* (110) Co3Si surface in No. 63, film 14.2 angstroms in thickness: DFT-HSE06 (remark: doubtful: it includes the strain energy of another functional's geometry) E_surf 1.46 J/m2
* Sc6O5 in No. 12, neutral vacancy on the O sublattice (site 2 of 3), 33-site supercell: DFT-r2SCAN mean outward displacement of first-shell atoms from the defect site 0.015 angstrom, largest displacement of a host atom 0.054 angstrom
* MgZn3Si2O8 in Imm2, neutral O vacancy (next to 1 Mg, 1 Si and 2 Zn), 28-atom cell, from the pure elements: SevenNet-0 (machine-learned potential) energy of formation 5.55 eV
* Zn2Au4YMg, film with its surfaces parallel to the (11-20) planes, ~9 Å thick: MS-B86bl vacuum work function 4.10 eV
* Ti3Hf4C3N4 in No. 160, Mn on the Ti site (site 2 of 3), Mn doping level: 16.7%: DFT-r2SCAN unit-cell parameter a 3.171 angstrom, c 53.94 angstrom, ⟨dNN⟩ (dopant site, 6-fold coordination) 2.262 angstrom, change in cell volume per atom 0.798 %
* (110) InNbTi2 surface in No. 123, film 4.7 angstroms in thickness: r²SCAN+SOC E_surf 1.82 J/m2
* Ga3TeSeS, ultrathin sheet: DFT-r2SCAN unit-cell parameter a 3.831 angstrom, b 19.79 angstrom, z_max − z_min of the atomic positions 4.931 angstrom
* (100) InSeO3F surface in No. 2, film 8.2 angstroms in thickness: DFT-PBEsol mean nearest-neighbour distance 1.833 angstrom, z_max − z_min of the slab's atomic positions 7.873 angstrom, smallest interatomic separation 1.694 angstrom
* (010) GaY3Se2 surface in No. 71, film 8.6 angstroms in thickness: DFT-HSE06 near-Fermi-level density of states (DOS, window half-width ≈ 0.2 eV) 0.272 states/eV per atom
* Al4CuIr2 in No. 166: DFT-PBEsol compression modulus 171 GPa
* (010) FeTaGe surface in No. 62, film 3.8 angstroms in thickness: DFT-r2SCAN near-Fermi-level density of states (DOS, window half-width ≈ 0.2 eV) 0.606 states/eV per atom, spin polarization P close to the Fermi level 3.22 %, maximum spin magnetic moment on a single atom 2.456 μB
* Mg3Au2In2Ge2 in Cm: DFT-PBEsol (remark: doubtful: the cell and its end members may not have kept one structure) excess enthalpy over a mechanical mixture of C2/m Mg3Au2Ge4 and C2/m Mg3Au2In4 10.04 meV per atom
* NiRu3 in No. 187: DFT-HSE06 near-Fermi-level density of states (DOS, window half-width ≈ 0.4 eV) 0.675 states/eV per atom
* Cs2PaF7 in C2/c: DFT-HSE06 calculated largest gap near EF 6.352 eV, calculated electronic gap between occupied and empty levels 6.352 eV
* (11-20) Ru2Mo4NbTi surface in No. 166, film 4.4 angstroms in thickness: DFT-HSE06 near-Fermi-level density of states (DOS, window half-width ≈ 0.2 eV) 0.691 states/eV per atom
* Al4Cu4Pt2IrCoZr4 in No. 121: DFT-r2SCAN atomic volume 15.4 Å³ per atom
* (100) GaInSSe surface in No. 31, film 9.7 angstroms in thickness: DFT (LDA) (remark: doubtful: it includes the strain energy of another functional's geometry) E_surf 0.66 J/m2
* In2Bi2Sb2Te9 in No. 8: PBEsol+D3 near-Fermi-level density of states (DOS, window half-width ≈ 0.4 eV) 0.209 states/eV per atom
* Ta4Hf2C5 in No. 12, Si on the C site (next to 6 Hf), 1-in-15 replacement: DFT-PBEsol near-Fermi-level density of states (DOS, window half-width ≈ 0.4 eV) 0.352 states/eV per atom
* (110) SnRu surface in No. 221, film 9.0 angstroms in thickness: DFT-PBEsol E_surf 1.25 J/m2
* NaAlSe2 in C2/m, (001) surface, 11.3 Å film: DFT-r2SCAN E_surf 0.48 J/m2
* Cu3AsS4 in P-43m, Sn substituting for Cu, 1 in 12: r²SCAN+SOC near-Fermi-level density of states (DOS, window half-width ≈ 0.4 eV) 0.385 states/eV per atom
* wurtzite-stannite Cu2ZnGeS4 in Pmn21, Pb substituting for Cu, 1 in 8: PBEsol+D3(BJ) (remark: doubtful: it includes the strain energy of another functional's geometry) substitution energy E_sub 1.86 eV
* Li3Cs2I5 in No. 12, Te on the I site (3-fold site), Te doping level: 20%: DFT-HSE06 unit-cell parameter a 16.55 angstrom, b 4.880 angstrom, c 10.55 angstrom, ⟨dNN⟩ (dopant site, 3-fold coordination) 2.823 angstrom, change in cell volume per atom -0.283 %
* Ga3InSe3S, neutral vacancy on the S sublattice in a sheet, 48-site supercell: DFT-HSE06 (remark: doubtful) CBM depth below vacuum 4.38 eV
* Sn4TaSe10 in No. 164, Cl on the Se site (site 2 of 5), 1-in-30 replacement: optB88-vdW near-Fermi-level density of states (DOS, window half-width ≈ 0.4 eV) 0.275 states/eV per atom
* CuPt3La4 in No. 25, neutral Cu self-interstitial, 32-site supercell: DFT-r2SCAN largest displacement of a host atom 0.285 angstrom
* K3NbO2S2 in Fmm2: MS-PBEl (remark: doubtful: it includes the strain energy of another functional's geometry) formation energy -1.78 eV per atom
* CrSc3S6 in No. 148: MACE-MPA-0 (machine-learned potential) compression modulus 61 GPa
* (10-10) RhHfAs surface in No. 189, film 17.2 angstroms in thickness: r²SCAN+D3(BJ)-ATM E_surf 2.20 J/m2
* WNb2Se2Te4 in No. 156, neutral W-on-Te antisite (site 3 of 4), relative to the pure elements, supercell of 36 atoms: PET-OMat-S (machine-learned potential) (remark: doubtful: it includes the strain energy of another functional's geometry) energy of formation 3.68 eV
* (101) BiCu2Sc2 surface in No. 127, film 6.7 angstroms in thickness: DFT-r2SCAN near-Fermi-level density of states (DOS, window half-width ≈ 0.2 eV) 0.591 states/eV per atom